Computed values

We ran r2SCAN+rVV10 with HSE06 band edges on In on Sb's site in orthorhombic Sb2Se3 (Pnma) (site 4c at 0.36 0.25 0.96) (remark: further charges may be stable) and found that its emission width at 300 K (hole capture at charge -2) is 0.30 eV. When an oxygen self-interstitial in neodymium gallium borate (R32, rhombohedral) is calculated with r2SCAN with HSE06 band edges (remark: further charges may be stable), the unpaired electrons (charge 0) is 0.00, the unpaired electrons (charge -1) is 1 and the unpaired electrons (charge -2) is 0.00. When a random mixed crystal of Sm<sub>0.267</sub>Hf<sub>0.733</sub>N (Fm-3m, cubic) is calculated with DFT (r2SCAN), the volume is 12.6 Å³/atom. We ran r2SCAN+rVV10 with HSE06 band edges on a substitutional silicon impurity at the gallium site in Ga<sub>4</sub>SnSb<sub>2</sub>Se (I-42m, tetragonal) (in the growth that favours it most) (remark: further charges may be stable) and found that its formation energy with Fermi level in mid gap is 1.06 eV. When N on Si's site in orthorhombic Sr2Si (Pnma) is calculated with r2SCAN with HSE06 band edges, the transition level above valence band (+1/0) is 0.64 eV and the transition level below conduction band (+1/0) is 0.18 eV. When a niobium vacancy in Nb<sub>2</sub>Pd<sub>3</sub>Se<sub>8</sub> (Pbam, orthorhombic) (in the growth that favours it most) is calculated with r2SCAN with HSE06 band edges, the formation energy with Fermi level at valence band top (charge +3) is 2.51 eV, the formation energy with Fermi level at valence band top (charge +1) is 2.01 eV, the formation energy with Fermi level at valence band top (charge 0) is 2.53 eV, the formation energy with Fermi level at valence band top (charge -1) is 3.24 eV, the formation energy with Fermi level at valence band top (charge -2) is 4.88 eV and the formation energy with Fermi level at valence band top (charge -3) is 6.07 eV. When a substitutional strontium impurity at the silver site in Ag<sub>2</sub>Ta<sub>4</sub>O<sub>11</sub> (R-3c, rhombohedral) is calculated with hybrid DFT (HSE06) (remark: further charges may be stable), the transition level above valence band (+1/0) is 4.13 eV and the transition level below conduction band (+1/0) is 0.00 eV. When a substitutional nitrogen impurity at the oxygen site in barium hydroxybromide (Pnma, orthorhombic) is calculated with DD-RSH-CAM, the transition level above valence band (0/-1) is 4.72 eV and the transition level below conduction band (0/-1) is 2.82 eV. We ran hybrid DFT (HSE06) on Mo on W's site next to interstitial H in 2H-WSe2 (P63/mmc) and found that its transition level above valence band (+1/0) is 0.93 eV and its transition level below conduction band (+1/0) is 0.52 eV. We ran DFT (r2SCAN) on a LaNi<sub>4</sub>Rh(110) slab (Cmmm, orthorhombic) (Ni-terminated, with NiRh beneath) and found that its work function is 4.93 eV. When an oxygen vacancy in corundum-type Mg<sub>4</sub>Ta<sub>2</sub>O<sub>9</sub> (P-3c1, trigonal) (site 6f at 0.29 0 0.25, in the growth that favours it most) is calculated with r2SCAN with HSE06 band edges (remark: further charges may be stable), the formation energy with Fermi level in mid gap is 0.61 eV. We ran DFT (r2SCAN) on a dilute Ag solute in L12 FeNi3 (Pm-3m) (remark: it replaces Fe; with a chemical potential of -0.51 eV for the replaced atom) and found that its heat of solution from its element is 0.96 eV. When the hydrogen interstitial in Zn<sub>3</sub>Mo<sub>2</sub>O<sub>9</sub> (P2<sub>1</sub>/m, monoclinic) is calculated with DD-RSH-CAM (remark: further charges may be stable), the transition level above valence band (+1/0) is 4.38 eV, the transition level below conduction band (+1/0) is 2.15 eV, the transition level above valence band (0/-1) is 6.06 eV and the transition level below conduction band (0/-1) is 0.47 eV. When a substitutional arsenic impurity at the oxygen site in rutile titanium dioxide is calculated with r2SCAN with HSE06 band edges (remark: further charges may be stable), the emission width at 300 K (hole capture at charge -1) is 0.56 eV. When an indium vacancy in Sr<sub>2</sub>InTaO<sub>6</sub> (P2<sub>1</sub>/c, monoclinic) (in the growth that favours it most) is calculated with r2SCAN with HSE06 band edges (remark: further charges may be stable), the formation energy with Fermi level in mid gap is 0.55 eV. We ran DFT (r2SCAN) on a LaCuMgS<sub>3</sub>(100) slab (P2<sub>1</sub>/m, monoclinic) (S-terminated, with Mg beneath, from the bulk band edges) and found that its electron affinity is 4.42 eV.